Formula, Case, Functional, Remark, "EB(Cu 2p3/2) (EF = 0, calibrated to one experimental line) [eV]", Cu 2p3/2 core-level shift with respect to the substrate line [eV]
bare Cu(100) slab, "surface Cu atom (bonded to 8 Cu, and to C and In of the adsorbate; 0.2 Å above the adsorbate-free surface's top heavy atom; one of 2 alike) beside reacted InMe3 (split into CH3In (on Cu) and 2 × CH3 (on Cu)), coverage 0.99 per nm²", RPBE ΔSCF on r²SCAN+rVV10 geometries, "its lab check passed, but had no case like this; other products may be lower", 932.77, -0.04